First-principles data

Interstitial Ta in 4H-SiC [P63mc] (4H polytype, charge 0, spin 1/2, about C3v symmetry, nucleus: Ta with 6 C at 2.19 to 2.36 Å and 6 Si at 2.25 to 2.48 Å, part of the defect and with the most spin) was studied in HSE06 (remark: transition-metal guests' couplings missed their lab check; much of the isotropic part may be the PAW potential's error; the PAW potential made test molecules' isotropic parts too large; the orbital term is left out, and may be large; the isotropic part lacks core polarization; in a test radical the isotropic part was over 25% off the all-electron value), where its smallest-magnitude principal value of the ¹⁸¹Ta hyperfine coupling tensor equals -93.0 MHz, its A(¹⁸¹Ta) principal component (intermediate in magnitude) equals -182 MHz and its ¹⁸¹Ta hyperfine tensor principal value of largest magnitude equals -182 MHz.